Q: What does vdW-DF2 give for AlCl3 on clean Ru(0001) (not dissociated, surface concentration 0.99E14 cm-2) (remark: at best metastable, as a reacted form is lower in r2SCAN+rVV10)?
A: The shortest bond from adsorbate Al to surface Ru is 2.55 Å.

Task: estimate the rev-vdW-DF2 result for Al(C2H5)Cl2 adsorbed on Al-terminated RuAl(100).
Answer: shortest bond from adsorbate Al to surface Ru 2.55 Å, shortest bond from adsorbate Al to surface Al 2.80 Å, shortest bond from adsorbate Cl to surface Al 2.37 Å, Al-C bond length within the adsorbate 1.99 Å, C-C bond length within the adsorbate 1.53 Å and Al-Cl bond length within the adsorbate 2.35 Å